Simulation summary

1. BaYCuFeO5 (P4mm): r2SCAN+U modulus of rigidity (G) 65 GPa, modulus of elasticity 166 GPa
2. In2Ga3N5 (P21): r2SCAN calculated density 6.56 g/cm^3, formation energy ΔEcp relative to the most competing phases 16 meV atom⁻¹, cohesive energy of the solid 4.14 eV atom⁻¹